Computed values

Al2InScO6 [Cm, #8] / r²SCAN (remark: doubtful) / harmonic average of the effective mass of holes over crystal directions 3.572 m_e
GaAlS3 [R3c, #161] / PBE+D3(BJ) / harmonic average of the effective mass of holes over crystal directions 0.619 m_e
gray As [R-3m, #166], 2D sheet, 1-layer-thick film / rev-vdW-DF2 / harmonic average of the effective mass of holes over crystal directions 0.139 m_e
YCl3 [C2/m, #12] / PBE+D3(BJ) / harmonic average of the effective mass of holes over crystal directions 1.429 m_e
ZrHf2S2Se4 [Cm, #8], 2D sheet, 1-layer-thick film / rVV10 / harmonic average of the effective mass of holes over crystal directions 0.207 m_e
ordered Sn0.5Si0.25Ge0.25O2 [Immm, #71] / r²SCAN / harmonic average of the effective mass of holes over crystal directions 1.375 m_e / shear modulus (VRH average) 126.7 GPa / E_VRH 323.9 GPa / ω_max(Γ) of the simulation cell 834.7 cm^-1 / mixing energy relative to SnSiO4 and SnGeO4 in the Cmmm structure 3.121 meV per atom
alpha-GeSe / SCAN (remark: doubtful) / harmonic average of the effective mass of holes over crystal directions 0.319 m_e
Pt2SnS2Se4 [C2, #5] / GGA-PBEsol / harmonic average of the effective mass of holes over crystal directions 0.618 m_e
ordered Cs0.5Rb0.5O [Imm2, #44] / GGA-PBE / harmonic average of the effective mass of holes over crystal directions 1.826 m_e
ordered GaTe0.375Se0.375S0.25 [Pm, #6] / PBE+D3(BJ) / harmonic average of the effective mass of holes over crystal directions 0.207 m_e
ScAlO3 [R3c] / GGA-PBE / harmonic average of the effective mass of holes over crystal directions 1.138 m_e
ordered Ge0.5Si0.5O2 [Pmmm, #47] / GGA-PBE / harmonic average of the effective mass of holes over crystal directions 1.350 m_e
InBr3 [C2/m] / PBE+D3(BJ) / harmonic average of the effective mass of holes over crystal directions 1.599 m_e
ordered Y2Mg0.5Zn0.5S4 [F-43m, #216] / GGA-PBEsol / harmonic average of the effective mass of holes over crystal directions 0.552 m_e / shear modulus (VRH average) 26.08 GPa / E_VRH 69.50 GPa / ω_max(Γ) of the simulation cell 335.0 cm^-1 / mixing energy relative to Y2ZnS4 and Y2MgS4 in the Fd-3m structure 1.855 meV per atom / polycrystalline Poisson's ratio ν (Hill average) 0.333
ordered CdS0.25Te0.75 [Pmm2, #25] / PBEsol+D3 / harmonic average of the effective mass of holes over crystal directions 0.142 m_e
Ge2CO2 [I-4m2, #119], 2D sheet, 2L / LAK (remark: doubtful) / harmonic average of the effective mass of holes over crystal directions 0.612 m_e
MgSb2O6 [C2/m] / GGA-PBE (remark: doubtful) / harmonic average of the effective mass of holes over crystal directions 0.895 m_e
ordered Al0.125Ga0.875P0.25As0.75 [Cm, #8] / GGA-PBE / harmonic average of the effective mass of holes over crystal directions 0.135 m_e
ScInN2 [R-3m] / GGA-PBEsol / harmonic average of the effective mass of holes over crystal directions 0.400 m_e / shear modulus (VRH average) 112.5 GPa / E_VRH 284.5 GPa / single-crystal elastic constant C11 391.6 GPa / single-crystal elastic constant C12 117.5 GPa
Sn2CdCaO6 [R3, #146] / GGA-PBE / harmonic average of the effective mass of holes over crystal directions 2.423 m_e / shear modulus (VRH average) 49.42 GPa / E_VRH 130.8 GPa / ω_max(Γ) of the simulation cell 578.9 cm^-1 / mixing energy relative to CaSnO3 and CdSnO3 in the R-3 structure -6.200 meV per atom / polycrystalline Poisson's ratio ν (Hill average) 0.323
Ta2LuLaO8 [P2, #3] / BLYP / harmonic average of the effective mass of holes over crystal directions 3.362 m_e / mixing energy relative to LuTaO4 and LaTaO4 in the P2/c structure 20.24 meV per atom
ordered Cd0.5Zn0.5GeO3 [R3, #146] / AM05 / harmonic average of the effective mass of holes over crystal directions 2.216 m_e
Sn2SSe3 [Cm], sheet, 3 layers / r2SCAN+D3(BJ) / harmonic average of the effective mass of holes over crystal directions 0.391 m_e
MoSeTe [R3m, #160] / PBE+D3(BJ) / harmonic average of the effective mass of holes over crystal directions 1.054 m_e
ordered LiZn0.75Cd0.25P [P-43m, #215] / GGA-PBE / harmonic average of the effective mass of holes over crystal directions 0.221 m_e / shear modulus (VRH average) 46.31 GPa / E_VRH 110.8 GPa / ω_max(Γ) of the simulation cell 394.3 cm^-1 / mixing energy relative to LiZnP and LiCdP in the F-43m structure 8.997 meV per atom / polycrystalline Poisson's ratio ν (Hill average) 0.197
ordered In0.5Ga0.5Se0.75S0.25, 2D sheet / GGA-PBEsol (remark: doubtful) / harmonic average of the effective mass of holes over crystal directions 0.289 m_e
Cd4Se2STe [Pmm2] / r²SCAN (remark: doubtful) / harmonic average of the effective mass of holes over crystal directions 0.257 m_e
ordered Cs1.5Rb0.5PdBiAs [Amm2, #38] / GGA-PBE (remark: doubtful) / harmonic average of the effective mass of holes over crystal directions 1.080 m_e
Na5Li3F8 [I4/mmm] / GGA-PBE / harmonic average of the effective mass of holes over crystal directions 2.424 m_e
Zn2HfGeO6 [R3] / mBJ / harmonic average of the effective mass of holes over crystal directions 3.506 m_e
ordered BiSbSe0.5Te2.5 [Pm, #6], 2D sheet, 3L / PBE+D3(BJ) / harmonic average of the effective mass of holes over crystal directions 0.753 m_e
ordered ZnGe0.5Sn0.25Si0.25N2 [P1, #1] / GGA-PBEsol / harmonic average of the effective mass of holes over crystal directions 0.499 m_e